Calculated properties

crystal, space group, theory, remark, net magnetic moment μ [μ_B/atom]
Nb2PtTe6, No. 12, optB86b-vdW, -, 0.00
cubic scandium dodecaboride, -, r²SCAN, -, 0.00
Ho2IrCu, No. 11, r²SCAN, 4f moments left out, 0.00
CsCl-type YCd, -, r²SCAN, -, 0.00
Sc5Sb4Te, C2/m, r2SCAN+rVV10, -, 0.00
Sr(N3)2 (strontium diazide), No. 70, r2SCAN+rVV10, -, 0.00
CaCu5-type SrCu5, -, r²SCAN, -, 0.00
Rb5AgI4, No. 139, r2SCAN+rVV10, -, 0.00